| Formula | Space group | Functional | ρ_0λ within the basal plane [10⁻¹⁶ Ω m²] | out-of-plane (c-axis) ρλ product [10⁻¹⁶ Ω m²] |
|---|---|---|---|---|
| ordered TiIn0.5Ga0.5 | P4/mmm | r²SCAN | 9.788 | 45.46 |